IrF6* → IrF5* + F* on Ir-precovered Al/Ir-terminated IrAl(110) (15.6 Ir/nm²), simulation cell of 1.02 nm² in the surface plane by rev-vdW-DF2 (remark: this method missed its lab check on clean surfaces' barriers; DFT didn't follow the whole path) -> forward activation barrier from the adsorbed reactant 0.46 eV, TS energy vs. gas-phase reactant -1.93 eV, ΔΔE_TS (covered − clean, each vs. gas phase) 2.24 eV
reaction AlH(N(CH3)2)* → Al(N(CH3)2)* + H* on Al/Cu-terminated η2-CuAl(001) (axes b < c < a) by optB88-vdW//rev-vdW-DF2 (remark: the same calculation in rev-vdW-DF2 missed its lab check) -> forward activation barrier from the adsorbed reactant 0.83 eV
elementary step MoO2Br2* → MoOBr2* + O* on O-covered Mo(321) with 10.8 preadsorbed O atoms per nm², simulation cell of 1.11 nm² in the surface plane by optB88-vdW//rev-vdW-DF2 (remark: the same calculation in rev-vdW-DF2 missed its lab check on clean surfaces' barriers; the layer rearranges into a higher form than its reference, and a lower one may exist; the barrier may be too high, as the path starts above the reactants' lowest state; the saddle has no imaginary mode on a rigid slab; the surface itself rearranges) -> forward activation barrier from the adsorbed reactant 1.15 eV
the reaction WCl* → W* + Cl* on Si-terminated tetragonal WSi2(112) precovered with 12.1 Si per nm², 1.24 nm² cell by rev-vdW-DF2 (remark: this method missed its lab check on clean surfaces' barriers; the surface itself rearranges) -> forward activation barrier from the adsorbed reactant 0.49 eV, ΔΔE_TS (covered − clean, each vs. gas phase) -0.69 eV